| Crystal | Symmetry | System | Method | Remark | Surface formation energy [J/m2] |
|---|---|---|---|---|---|
| AgAl3 | P-6m2 | (11-20) surface, 10.1 Å film | GGA-PBEsol | - | 1.09 |
| Ti2NO | R-3m | (11-20) surface, 4.5 Å film | SevenNet-l3i5 (machine-learned potential) | - | 1.93 |
| Rb2CaHfSe4 | C2/m, no. 12 | (010) face, 4.0 Å thin film | LDA | doubtful: it includes the strain energy of another functional's geometry | 0.41 |
| Mg2CdO3 | Immm, no. 71 | (010) face, 4.5 Å thin film | revPBE | doubtful: it includes the strain energy of another functional's geometry | 0.59 |
| anatase HfO2 | - | (001) face, 13.2 Å thin film | r²SCAN | doubtful: it includes the strain energy of another functional's geometry | 1.50 |
| InAlO3 | C2/m, no. 12 | (100) face, 12.8 Å thin film | PBE+D3(BJ) | - | 0.68 |
| Al2BP3 | I-4m2 | (100) surface, 5.4 Å film | GGA-PBEsol | - | 1.09 |
| Nb2CN | Imm2, no. 44 | (100) face, 7.6 Å thin film | PET-OMAD-S (machine-learned potential) | - | 3.11 |
| AgInS2 | P3m1 | (11-20) surface, 6.1 Å film | PET-OMat-S (machine-learned potential) | - | 0.22 |
| C49 HfGe2 | - | (001) face, 5.6 Å thin film | GGA-PBEsol | - | 1.53 |
| InN | F-43m, no. 216 | (110) face, 8.9 Å thin film | LDA | doubtful: it includes the strain energy of another functional's geometry | 1.56 |
| orthorhombic Bi2Se3 | Pnma | (100) surface, 5.8 Å film | r²SCAN | doubtful: it includes the strain energy of another functional's geometry | 0.11 |